compound  system  functional  remark  segregation energy from a substitutional site in bulk Rh (negative if bound) [eV]
Zn-doped Σ7 (321)[1̄11] symmetric tilt grain boundary in fcc Rh  solute on the Rh site 3.4 Å away from the interface plane, boundary area of 0.81 nm² per solute atom  r²SCAN  this method missed its lab check  -0.10